First-principles data

Calculations on AlIn7Ga4As12 in #1 with r2SCAN (remark: doubtful: it includes the strain energy of another functional's geometry) yield a formation energy referenced to the Cm phases of In2GaAs3 and Al2GaAs3 of 4.748 meV per atom.